Calculated properties

the uncharged aqueous species [Ti(H3SiO4)(OH)3(H2O)2] (distorted octahedral, singlet, ligand bound by 1 O, protonated at O ×3; ligand, in any protonation state: silicate) was studied in B3LYP-D4/C-PCM with no outer waters, where its interatomic distance from Ti to the ligand's O donor atom equals 1.885 Å, its shortest Ti–O(hydroxide) distance equals 1.837 Å, its d_max(Ti–OH) equals 1.906 Å, its shortest Ti–O(water) distance equals 2.216 Å and its largest Ti–O_w bond distance equals 2.355 Å.
Within r2SCAN+rVV10, Ta in place of Hf paired with N in place of O at the 180° domain wall on (010) in polar orthorhombic (Pca21) HfO2 (with the tetragonal pattern reversed and the polar layers in register, which is locally Pbca, charge 0, defect at (0, 0, 0) and (0.25, -0.25, -0.25) of the non-polar parent's cell, 3-fold O site, one defect per 53 Å² of wall) (remark: not checked against measurements) is found to have a binding energy of the defect to the domain wall, positive for attraction of -0.004 eV and an absolute value of the defect energy difference between the two domains of 0.426 eV.